Computed values

[PBE0-D3(BJ)//ωB97X-D3(BJ)] intermediate of the gas-phase reaction Ru(C2H5)Cp(CO)2 + cyclo[CH2SiH2CH2SiH2] → Ru(CH2SiH2CH2SiH2CH2CH3)Cp(CO)2, singlet, whose only reacting bonds are the old Ru-C and the new Ru-C; second reactant: a molecular model of a carbosilane ring of two Si; surface modeled: a low-k organosilicate (remark: not checked against measurements): enthalpy relative to the separated reactants at 298 K = 158.1 kJ mol⁻¹
[ωB97M-V/C-PCM//B3LYP-D4] aqueous Si(NH2)3-NHBH2 + H3PO4 reaction (Si–N cleavage, SiBN cluster model), 3 further explicit waters, etchant at 1 mol/L, associative path (remark: this method missed its lab check): Gibbs free energy of the product complex relative to the separated reactants at 25 °C = -39.2 kJ mol⁻¹